We ran r²SCAN+rVV10 on gallium oxychloride (GaOCl) (space group Pmmn, No. 59) and found that its √⟨u²⟩ per Cartesian component for Ga at 0 K is 0.039 angstrom, its √⟨u²⟩ per Cartesian component for O at 0 K is 0.053 angstrom and its √⟨u²⟩ per Cartesian component for Cl at 0 K is 0.055 angstrom. When MgBa<sub>3</sub>GeN<sub>4</sub> (space group Pnna, No. 52) is calculated with DFT (r2SCAN), the √⟨u²⟩ per Cartesian component for Ba at 0 K is 0.039 angstrom, the √⟨u²⟩ per Cartesian component for Mg at 0 K is 0.051 angstrom, the √⟨u²⟩ per Cartesian component for Ge at 0 K is 0.037 angstrom and the √⟨u²⟩ per Cartesian component for N at 0 K is 0.062 angstrom. We ran r²SCAN+rVV10 on actinium bromide (AcBr<sub>3</sub>) (space group P6<sub>3</sub>/m, No. 176) and found that its √⟨u²⟩ per Cartesian component for Ac at 0 K is 0.034 angstrom and its √⟨u²⟩ per Cartesian component for Br at 0 K is 0.047 angstrom. We ran r²SCAN+U on Ba1 Ni1 O2 (space group #63) and found that its √⟨u²⟩ per Cartesian component for Ba at 0 K is 0.040 angstrom, its √⟨u²⟩ per Cartesian component for Ni at 0 K is 0.040 angstrom and its √⟨u²⟩ per Cartesian component for O at 0 K is 0.057 angstrom. When vanadium antimonate (VSbO<sub>4</sub>) (space group I4<sub>1</sub>md, No. 109) is calculated with DFT (r2SCAN), the √⟨u²⟩ per Cartesian component for V at 0 K is 0.036 angstrom, the √⟨u²⟩ per Cartesian component for Sb at 0 K is 0.028 angstrom and the √⟨u²⟩ per Cartesian component for O at 0 K is 0.052 angstrom. We ran r²SCAN+rVV10 on beta-indium monoselenide and found that its √⟨u²⟩ per Cartesian component for In at 0 K is 0.043 angstrom and its √⟨u²⟩ per Cartesian component for Se at 0 K is 0.045 angstrom. When LaPb<sub>2</sub>NaS<sub>4</sub> (space group I4/mmm, No. 139) is calculated with r²SCAN+rVV10, the √⟨u²⟩ per Cartesian component for Na at 0 K is 0.075 angstrom, the √⟨u²⟩ per Cartesian component for Pb at 0 K is 0.038 angstrom, the √⟨u²⟩ per Cartesian component for La at 0 K is 0.038 angstrom and the √⟨u²⟩ per Cartesian component for S at 0 K is 0.057 angstrom. We ran r²SCAN+rVV10 on InS (space group P63/mmc) and found that its √⟨u²⟩ per Cartesian component for In at 0 K is 0.043 angstrom and its √⟨u²⟩ per Cartesian component for S at 0 K is 0.053 angstrom. When alpha-Cu<sub>2</sub>BaS<sub>2</sub> is calculated with DFT (r2SCAN), the √⟨u²⟩ per Cartesian component for Ba at 0 K is 0.038 angstrom, the √⟨u²⟩ per Cartesian component for Cu at 0 K is 0.054 angstrom and the √⟨u²⟩ per Cartesian component for S at 0 K is 0.051 angstrom. When Mo<sub>5</sub>Ge<sub>3</sub> (space group I4/mcm, No. 140) is calculated with DFT (r2SCAN), the √⟨u²⟩ per Cartesian component for Mo at 0 K is 0.034 angstrom and the √⟨u²⟩ per Cartesian component for Ge at 0 K is 0.037 angstrom. We ran DFT (r2SCAN) on Lu<sub>2</sub>CaO<sub>4</sub> (space group Fd-3m, No. 227) and found that its √⟨u²⟩ per Cartesian component for Ca at 0 K is 0.046 angstrom, its √⟨u²⟩ per Cartesian component for Lu at 0 K is 0.030 angstrom and its √⟨u²⟩ per Cartesian component for O at 0 K is 0.054 angstrom. We ran DFT (r2SCAN) on Sr2BN2F (space group Pnma) and found that its √⟨u²⟩ per Cartesian component for Sr at 0 K is 0.042 angstrom, its √⟨u²⟩ per Cartesian component for B at 0 K is 0.059 angstrom, its √⟨u²⟩ per Cartesian component for N at 0 K is 0.066 angstrom and its √⟨u²⟩ per Cartesian component for F at 0 K is 0.064 angstrom. When Ni<sub>2</sub>LaAsN (space group Cmcm, No. 63) is calculated with DFT (r2SCAN), the √⟨u²⟩ per Cartesian component for La at 0 K is 0.033 angstrom, the √⟨u²⟩ per Cartesian component for Ni at 0 K is 0.043 angstrom, the √⟨u²⟩ per Cartesian component for As at 0 K is 0.037 angstrom and the √⟨u²⟩ per Cartesian component for N at 0 K is 0.060 angstrom. When AlGa<sub>3</sub>Co<sub>4</sub> (space group P4/mmm, No. 123) is calculated with DFT (r2SCAN), the √⟨u²⟩ per Cartesian component for Co at 0 K is 0.039 angstrom, the √⟨u²⟩ per Cartesian component for Ga at 0 K is 0.037 angstrom and the √⟨u²⟩ per Cartesian component for Al at 0 K is 0.046 angstrom. When BaPr2PdO5 (space group P4/mbm) is calculated with DFT (r2SCAN), the √⟨u²⟩ per Cartesian component for Ba at 0 K is 0.040 angstrom, the √⟨u²⟩ per Cartesian component for Pr at 0 K is 0.031 angstrom, the √⟨u²⟩ per Cartesian component for Pd at 0 K is 0.032 angstrom and the √⟨u²⟩ per Cartesian component for O at 0 K is 0.062 angstrom. We ran DFT (r2SCAN) on Ba2CuHgO4 (space group P4/mmm) and found that its √⟨u²⟩ per Cartesian component for Ba at 0 K is 0.036 angstrom, its √⟨u²⟩ per Cartesian component for Cu at 0 K is 0.039 angstrom, its √⟨u²⟩ per Cartesian component for Hg at 0 K is 0.039 angstrom and its √⟨u²⟩ per Cartesian component for O at 0 K is 0.064 angstrom. We ran DFT (r2SCAN) on Pd<sub>3</sub>Na<sub>2</sub>O<sub>4</sub> (space group Immm, No. 71) and found that its √⟨u²⟩ per Cartesian component for Na at 0 K is 0.061 angstrom, its √⟨u²⟩ per Cartesian component for Pd at 0 K is 0.033 angstrom and its √⟨u²⟩ per Cartesian component for O at 0 K is 0.053 angstrom.